DFT results

Calculations on MgSnPAs (space group I212121) with PBEsol yield an orientationally averaged effective hole mass (harmonic average) of 0.196 m₀.

Calculations on Al2TeS4 (space group C2/m) (+1.5% shear strain between [010] and [100]) with rev-vdW-DF2 yield an orientationally averaged effective hole mass (harmonic average) of 0.836 m₀, an energy relative to the unstrained structure of 0.130 meV atom⁻¹ and a shear stress component of 0.121 GPa.

Calculations on TiSTe (space group I212121) with r2SCAN yield an orientationally averaged effective hole mass (harmonic average) of 0.618 m₀.

Calculations on Cd6S2Se3Te (space group Pm) (+1.6% uniaxial strain along [001], other dimensions held) with GLLB-SC yield an orientationally averaged effective hole mass (harmonic average) of 0.309 m₀.

Calculations on C10H8I2N2Ni (space group C2/c) with PBEsol (remark: doubtful) yield an orientationally averaged effective hole mass (harmonic average) of 4.684 m₀.

With r²SCAN+D3(BJ), we obtain for C12H12N2Se2 (space group P-1) (remark: doubtful) an orientationally averaged effective hole mass (harmonic average) of 1.886 m₀.

With HSE06+D3(BJ), we obtain for C8H6Br4 (space group P-1) (remark: doubtful) an orientationally averaged effective hole mass (harmonic average) of 1.886 m₀.

Calculations on AuBiO2 (space group P63/mmc) with LDA+U yield an orientationally averaged effective hole mass (harmonic average) of 1.429 m₀.

Calculations on Be3Mg3SeTe5 (space group P3m1) with r2SCAN yield an orientationally averaged effective hole mass (harmonic average) of 0.549 m₀.

With r²SCAN+D3(BJ), we obtain for C18H10S4 (space group P-1) (at 8 GPa) an orientationally averaged effective hole mass (harmonic average) of 0.595 m₀.

With r2SCAN, we obtain for In2O3 (indium oxide) (space group C2/m) an orientationally averaged effective hole mass (harmonic average) of 1.200 m₀.

Calculations on SnBrCl (space group Cmmm) with r2SCAN yield an orientationally averaged effective hole mass (harmonic average) of 0.665 m₀.

With LDA, we obtain for Ca3Nb2O8 (space group R-3m) (remark: doubtful) an orientationally averaged effective hole mass (harmonic average) of 1.862 m₀.

With N12, we obtain for SrHSeBr (space group P63mc) an orientationally averaged effective hole mass (harmonic average) of 1.424 m₀, a Hill-averaged shear modulus GH of 2.82 GPa, an E_Hill of 8.03 GPa, an elastic stiffness constant C11 of 20.80 GPa and an elastic stiffness constant C12 of 20.19 GPa.

Calculations on HgSe (mercury selenide) (space group P3221) (+2.4% uniaxial strain along [1-100]) with LDA yield an orientationally averaged effective hole mass (harmonic average) of 1.111 m₀. When unstrained HgSe (zinc blende, F-43m) is measured, the hole mass is 0.78 m_e.

Calculations on KSrSiO3F (space group P-6m2) with PBEsol (remark: doubtful) yield an orientationally averaged effective hole mass (harmonic average) of 1.519 m₀.

With MVS, we obtain for RaCaScBiO6 (space group F-43m) (remark: doubtful) an orientationally averaged effective hole mass (harmonic average) of 1.238 m₀.

Calculations on GaBN2 (space group P-6m2) (at 4 GPa) with HSE06+D3 (remark: doubtful) yield an orientationally averaged effective hole mass (harmonic average) of 0.526 m₀.

With r2SCAN, we obtain for CuAl3As2Se2 (space group P-4m2) an orientationally averaged effective hole mass (harmonic average) of 0.498 m₀, a Hill-averaged shear modulus GH of 37.53 GPa, an E_Hill of 96.39 GPa, an elastic stiffness constant C11 of 137.7 GPa and an elastic stiffness constant C12 of 31.02 GPa.

With PBEsol, we obtain for LaGaB2O6 (space group R-3) (on the lattice of YGaB2O6) (remark: doubtful) an orientationally averaged effective hole mass (harmonic average) of 2.171 m₀.

Calculations on Fr3K2AgSbP (space group R3m) with PBEsol (remark: doubtful) yield an orientationally averaged effective hole mass (harmonic average) of 1.016 m₀.

With vdW-DF-cx, we obtain for C4H9Cl2F3O3PSeSb (space group P21/c) (on the lattice of C4H9Cl2F3O3PSSb) an orientationally averaged effective hole mass (harmonic average) of 3.252 m₀.

Calculations on BeBr2 (beryllium bromide) (space group Ibam) with r²SCAN+D3(BJ) yield an orientationally averaged effective hole mass (harmonic average) of 2.450 m₀.

With r²SCAN+rVV10, we obtain for Cs2HfBr5I (space group I4mm) an orientationally averaged effective hole mass (harmonic average) of 0.856 m₀ and a median optical excitation energy of 8.083 eV.